First-principles data

Within r2SCAN + Landauer transport, the Σ31 (651)[-111] symmetric tilt grain boundary in CsCl-type NiAl (remark: this method missed its lab check on pure metals' clean boundaries; a lower structure may exist; may depend on the cell's size) is found to have a specific resistance of 0.519 fΩ m², an average reflection probability R of 35.0 % and a Landauer G/A of 0.6744 ×10¹⁵ S/m².

the [1-10]-tilt symmetric (118) grain boundary in WSi₂ (C11b structure) was studied in LAK + Landauer transport (remark: the same calculation in r2SCAN missed its lab check on pure metals' clean boundaries; sensitive to the cell, as the crystal has few channels), where its specific resistance equals 12.0 fΩ m², its average reflection probability R equals 62.9 % and its Landauer G/A equals 0.05252 ×10¹⁵ S/m².

Within r2SCAN + Landauer transport, the Rh2Si-terminated MnP-type RhSi(101) / 7 atomic planes of Ta-terminated rock-salt TaN(111) / Rh2Si-terminated MnP-type RhSi(101) junction (bottom layer first, near-coincidence cell with 4, 12 and 4 surface unit cells, strain no more than 3.1%, twist angles between neighbouring crystals' close-packed directions θ1 = 11°, θ2 = 11°, parallel lead orientations (no twin)) (remark: this method missed its lab check on sharp joins of pure metals; an idealized interface; a layer is distorted or partly rebuilt; sensitive to the cell, as the crystal has few channels) is found to have a specific resistance of 21.5 fΩ m², an average reflection probability R of 80.0 % and a Landauer G/A of 0.03721 ×10¹⁵ S/m².

Within PBEsol + Landauer transport, the Σ33 (554)[1-10] symmetric tilt grain boundary in fcc Al (remark: the same calculation in r2SCAN missed its lab check) is found to have a specific resistance of 0.261 fΩ m², an average reflection probability R of 27.7 % and a Landauer G/A of 1.062 ×10¹⁵ S/m².

Within r2SCAN + Landauer transport, the asymmetric 21.8° grain boundary (1 -5 3)/(1 -17 5) (Σ21) in bcc Mo (remark: this method missed its lab check) is found to have a specific resistance of 0.845 fΩ m², a ⟨R⟩ for electrons impinging from the (1 -5 3) grain of 49.9 %, a ⟨R⟩ for electrons impinging from the (1 -17 5) grain of 51.4 % and a Landauer G/A of 0.5994 ×10¹⁵ S/m².

the Σ11 (995)/(-3 -3 13)[1-10] asymmetric tilt grain boundary in fcc Ir was studied in PBEsol + SOC + Landauer transport (remark: the same calculation in r2SCAN missed its lab check), where its specific resistance equals 0.568 fΩ m², its ⟨R⟩ for electrons impinging from the (995) grain equals 50.9 %, its ⟨R⟩ for electrons impinging from the (-3 -3 13) grain equals 53.0 % and its Landauer G/A equals 0.9137 ×10¹⁵ S/m².

the Σ41 (338)[1-10] symmetric tilt grain boundary in bcc Ta was studied in LAK + Landauer transport (remark: the same calculation in r2SCAN missed its lab check; may depend on the cell's size), where its specific resistance equals 0.852 fΩ m², its average reflection probability R equals 58.5 % and its Landauer G/A equals 0.6866 ×10¹⁵ S/m².

Within r2SCAN + Landauer transport, the bcc Mo(110) / 4 atomic planes of bcc Ta(110) / hcp Ru(0001) junction (bottom-up layer order, 5:5:6 surface meshes in the common cell, largest strain 2.6%, in-plane misorientation of close-packed rows 0° between layers 1 and 2 and 19° between layers 2 and 3) (remark: this method missed its lab check on sharp joins of pure metals; an idealized interface) is found to have a specific resistance of 1.75 fΩ m², an electron reflection coefficient R (mean), bottom Mo side incidence of 63.9 %, a mean electron reflection probability for incidence from the upper Ru of 76.5 % and a Landauer G/A of 0.4009 ×10¹⁵ S/m².

the Σ3 (552)/(112) [1-10] asymmetric tilt grain boundary in copper, fcc phase was studied in r2SCAN + Landauer transport (remark: this method missed its lab check), where its specific resistance equals 0.0950 fΩ m², its ⟨R⟩ for electrons impinging from the (552) grain equals 10.7 %, its ⟨R⟩ for electrons impinging from the (112) grain equals 8.86 % and its Landauer G/A equals 1.027 ×10¹⁵ S/m².

Within LAK + Landauer transport, the fcc Au(111) / bcc W(110) junction (listed from the bottom up, matched at 14:15 surface cells, strained by up to 1.3%, close-packed rows parallel) (remark: the same calculation in r2SCAN missed its lab check; an idealized interface) is found to have a specific resistance of 3.53 fΩ m², an electron reflection coefficient R (mean), bottom Au side incidence of 75.7 %, a mean electron reflection probability for incidence from the upper W of 70.9 % and a Landauer G/A of 0.2077 ×10¹⁵ S/m².

the (10-13)[1-210] symmetric tilt grain boundary in AlB2-type TiB2 was studied in PBEsol + Landauer transport (remark: the same calculation in r2SCAN missed its lab check on pure metals' clean boundaries; its magnetic state is unsure), where its specific resistance equals 3.80 fΩ m², its average reflection probability R equals 53.4 % and its Landauer G/A equals 0.1405 ×10¹⁵ S/m².

Within LAK + Landauer transport, C at 12.7 atoms per nm² sandwiched by CsCl-type RuAl(110) on either side (stack given from the bottom upwards, close-packed rows aligned) (remark: the same calculation in r2SCAN missed its lab check on sharp joins of pure metals; an idealized interface; a lower structure may exist) is found to have a specific resistance of 2.85 fΩ m², an average reflection probability R of 79.4 % and a Landauer G/A of 0.2788 ×10¹⁵ S/m².

Within LAK + Landauer transport, the junction of face-centered cubic copper (111) and hexagonal close-packed ruthenium (0001) (stack order bottom → top, 13:12 coincidence-lattice match, strained by at most 1.4%, twist angle 16° between consecutive crystals' close-packed rows) (remark: the same calculation in r2SCAN missed its lab check; an idealized interface) is found to have a specific resistance of 1.04 fΩ m², an electron reflection coefficient R (mean), bottom Cu side incidence of 49.4 %, a mean electron reflection probability for incidence from the upper Ru of 67.6 % and a Landauer G/A of 0.5627 ×10¹⁵ S/m².

Within r2SCAN + Landauer transport, the asymmetric (2 4 -3)/(-1 -5 3) interface between two C54 TiSi₂ grains misoriented by 61° (with a the shortest axis and c the longest) (remark: this method missed its lab check on pure metals' clean boundaries) is found to have a specific resistance of 2.13 fΩ m², a ⟨R⟩ for electrons impinging from the (2 4 -3) grain of 57.4 %, a ⟨R⟩ for electrons impinging from the (-1 -5 3) grain of 56.8 % and a Landauer G/A of 0.2687 ×10¹⁵ S/m².

Within LAK + Landauer transport, the hcp Ru(0001) / 7.2 C atoms per nm² / CsCl-type RuAl(110) junction (listed from the bottom up, matched at 15:8 surface cells, strained by up to 2%, close-packed rows parallel) (remark: the same calculation in r2SCAN missed its lab check on sharp joins of pure metals; an idealized interface) is found to have a specific resistance of 1.82 fΩ m², an electron reflection coefficient R (mean), bottom Ru side incidence of 76.0 %, a mean electron reflection probability for incidence from the upper RuAl of 70.1 % and a Landauer G/A of 0.4007 ×10¹⁵ S/m².

the Mo(110)/ZrN(001)/Mo(110) stack (bcc Mo, 4 atomic planes of rocksalt ZrN) (bottom-up layer order, 6:4:6 surface meshes in the common cell, largest strain 2%, in-plane misorientation of close-packed rows 11° between layers 1 and 2 and 11° between layers 2 and 3) was studied in PBEsol + Landauer transport (remark: the same calculation in r2SCAN missed its lab check on sharp joins of pure metals; an idealized interface), where its specific resistance equals 2.07 fΩ m², its average reflection probability R equals 71.5 % and its Landauer G/A equals 0.3459 ×10¹⁵ S/m².